Q: What does HSE12 give for VTe2 (P-3m1)?
A: The theoretical E_gap is 0.0 eV.

Task: estimate the DFT (PBEsol) result for orthorhombic Mg2BeSTe2 (#44).
Answer: total (electronic + ionic) dielectric constant 10